Computed values

| Formula | Method | Remark | Thermodynamic threshold energy at 0 K [eV] |
|---|---|---|---|
| gas-phase dissociative electron attachment e⁻ + YMeCl2 → YCl2⁻ + CH3 | PBE0-D3(BJ)//ωB97X-D3(BJ) | not checked against measurements | 1.46 |